{"compound": "tetragonal Cs2MoBr5I", "space_group": "I4mm", "system": "(001) biaxial strain, ε = -0.75%", "method": "r2SCAN meta-GGA", "density of states within about 0.2 eV of the Fermi energy [states/eV per atom]": 0.648, "near-E_F spin polarization [%]": 100, "maximum local spin moment [Bohr magnetons]": 1.802}
{"compound": "monoclinic Ca2N2Br", "space_group": "C2/c", "method": "PET-MAD-S 1.6 (machine-learned potential)", "G_VRH [GPa]": 28.63, "Hill-averaged Young's modulus [GPa]": 71.49, "VRH Poisson's ratio": 0.249, "isotropic aggregate V_P [km/s]": 4.991, "polycrystalline shear wave velocity [km/s]": 2.887, "θ_D from the mean sound velocity [K]": 362.8}
{"compound": "tetragonal Nb6MoPd", "space_group": "I4/mmm", "method": "MACE-MPA-0 (machine-learned potential)", "bulk modulus B [GPa]": 209}
{"compound": "Mg6STeSe4", "space_group": "C2/m", "method": "optPBE-vdW", "remark": "doubtful: it includes the strain energy of another functional's geometry", "E_form [eV/atom]": -1.27}